Calculations on Tl2PtI4 (space group P2_1/c, #14) with r2SCAN+rVV10 yield a crystallographic density D_x of 7.43 g cm⁻³, a signed distance to the hull of all other phases (positive above) of 26 meV/atom and an E_coh of 2.85 eV atom⁻¹.